Calculated properties

We ran DFT-PBEsol on trigonal Ti3Se4S2 [P-3m1] and found that its net magnetization is 0.00 μB/atom.